Computed values

- Zr2Co2Au in P4/mbm, neutral Zr vacancy, 30-atom cell: hybrid DFT (HSE06) (remark: doubtful: the cells may be in different spin or electronic states, so their differences needn't come from the stated change) density of states within about 0.4 eV of the Fermi energy 0.457 states/eV per atom, net spin magnetic moment per cell 11.39 μB
- Nb2Fe3Co in R-3m, #166, Pt replacing Co (Pt_Co), 1/4 substitution: hybrid DFT (HSE06) density of states within about 0.4 eV of the Fermi energy 0.541 states/eV per atom, near-EF spin polarization 47.24 %, net spin magnetic moment per cell 43.84 μB, largest on-site spin moment 3.256 μB
- SrTaIr2Al in I-4m2, #119, neutral Al antisite on the Ir site (Al_Ir), 25 atoms per supercell: DFT-LDA density of states within about 0.4 eV of the Fermi energy 0.728 states/eV per atom
- Mn3RhN in P-4m2, #115, Co replacing Rh (Co_Rh), 1/8 substitution: DFT (r2SCAN) density of states within about 0.4 eV of the Fermi energy 0.456 states/eV per atom, near-EF spin polarization -3.19 %, net spin magnetic moment per cell 1.135 μB, largest on-site spin moment 3.336 μB
- C40 TiSi2, Ta replacing Ti (Ta_Ti), x_Ta = 11.1%: LAK density of states within about 0.4 eV of the Fermi energy 0.339 states/eV per atom
- L12 TiPt3 in Pm-3m, Hf substituting for Pt, 1 in 24: hybrid DFT (HSE06) (remark: doubtful) density of states within about 0.4 eV of the Fermi energy 0.404 states/eV per atom
- 2H-NbS2 in P6_3/mmc, #194, F replacing S (F_S), 1/16 substitution: r²SCAN+SOC (remark: doubtful: the cells may differ in a second way, such as a distortion that only some of them made, so their differences needn't come from the stated change) density of states within about 0.4 eV of the Fermi energy 0.573 states/eV per atom
- VPd4Cu3 in Pmma, #51: DFT (PBEsol) density of states within about 0.4 eV of the Fermi energy 0.786 states/eV per atom